Calculated properties

Crystal; System; Theory; Remark; Result
β-Si3N4(0001) with 6.0 OH and 6.0 NH per nm², carrying the product of O-H* + Ru(tmm)(CO)3 → O-Ru(CO)3(tmm·H)*; reaction Ru(CO)3(tmm·H)* + H2 → Ru(CO)2(tmm·H)(H2)* + CO, at a gas pressure of 10 Pa, in a 1.50 nm² simulation cell; transition-state theory on HSE06-D3(BJ)//r²SCAN+rVV10; "not checked against measurements; a lower path may exist; the ligand could probably leave far faster unaided; the slab has a lower form"; "Arrhenius parameter Ea for the rate constant from the adsorbed state at 250 °C 1.05 eV; log10(k/s⁻¹) from the adsorbed state at 250 °C 3.4; decadic logarithm of the reverse reaction rate constant, k in s⁻¹, at 250 °C 10.0; log10 of the reaction probability per surface collision at 250 °C -9.4"
clean W(110); "reaction Hf(NEtMe)4 → C12H31HfN4* + H* (by C-H scission; Hf(NEtMe)4 = tetrakis(ethylmethylamido)hafnium) at a full inhibitor layer of 3-hexyne (bound by hexyne → C6H9* + ½ H2; 3.4 per nm²), supercell area of 1.48 nm²"; optB88-vdW//r²SCAN+rVV10; not checked against measurements; "apparent activation energy relative to the separated reactants 1.17 eV; activation energy from the adsorbed state 2.23 eV; increase in TS energy caused by the inhibitor, relative to the uninhibited surface, each at its best site 3.89 eV; energy of the adsorbed products relative to the separated reactants 0.39 eV"
amorphous In-Ga-Zn-O (In:Ga:Zn = 4:2:3); O atom (bonded to 3 In at 2.08 to 2.09 Å), pristine, quenched model 3; r²SCAN with semicore states; "such values missed their lab check; a learned potential made the glass"; ¹⁷O C_Q 4.18 MHz
the second transition state in the aqueous cleavage of the Si-N bond of Si(NHSiH3)2(NH2)-NH2 (a cluster model of silicon nitride) by OH⁻; "3 further explicit waters, etchant at 1 mol/L, associative path; at this point: H transfer"; B3LYP-D4/C-PCM; -; "Si(central)–N(leaving) bond length 1.911 Å; imag. freq. (abs. value) 1016 cm^-1"
SiHI2 adspecies on the Si termination of C54 TiSi2(111); -; RPBE//rev-vdW-DF2; the same calculation in rev-vdW-DF2 missed its lab check; reaction energy to form it from the gases HI, SiH4 and H2 -1.47 eV
O vacancy with added N near the amorphous HfO2/amorphous In2O3 interface; a-HfO2 side of interface 1, d = 1.0 Å; DFT-r2SCAN; "one site in one model; a lower structure may be missing; includes a wider rearrangement of the stack; not checked against measurements"; "E_bind of N (isolated-atom reference, positive = stable against loss of the atom), same charge +2 with and without the atom 2.63 eV; energy required to remove the N atom to a free atom, with the Fermi level at the VBM of amorphous In2O3 4.65 eV; binding energy Eb referenced to an isolated N atom, positive for a bound state, for the Fermi level at the middle of the amorphous In2O3 band gap 3.52 eV"
Ta(HBr)NBr2 adsorbed on N-terminated ε-TaN(10-11); -; rev-vdW-DF2; some starts fell apart, so it may be short-lived; r(Ta–N) within the adsorbate 1.85 Å
m-HfO2; point defect In_Hf, charge 0, spin 1/2, about C1 symmetry, nucleus: Hf with 7 O at 2.05 to 2.25 Å, 2.11 Å from the atom with the most spin; DD-PBE0 on HSE06 geometries; a lower, rearranged state exists; spin-up minus spin-down electron count in the atom's Voronoi cell -0.007 electrons